{"compound": "η-Fe₅Si₃", "method": "DFT (r2SCAN)", "crystallographic density Dx [g cm⁻³]": 6.61, "decomposition energy (negative if stable) [meV per atom]": 6, "atomisation energy per atom [eV per atom]": 4.91, "N(EF) [per eV per atom]": 0.55, "observed": "density 6.474 g/cm³ (X-ray)"}